Computed values

When Nd3FeO6 in Cmc2_1 is calculated with r²SCAN+U, the average electron effective mass is 6.50 m_0.